Calculated properties

Calculations on an O vacancy with extra NH, near the a-SiO2/a-InGaZnO4 interface (3.3 angstroms inside the InGaZnO4 (amorphous) from interface 1) with HISS (remark: one site in one model; a metastable level in HSE06; the glass itself may hold the carrier; the passivant doesn't stay bonded at the defect; includes a wider rearrangement of the stack; an unsure charge correction; the same calculation in HSE06 missed its lab check) yield an E_t − E_v (+2/+1), a-InGaZnO4 of 3.26 eV.